First-principles data

| crystal | space group | theory | elastic shear modulus [GPa] | elastic modulus (E) [GPa] |
|---|---|---|---|---|
| Cs4GeSiAs4 | I222 | DFT-r2SCAN | 7 | 19 |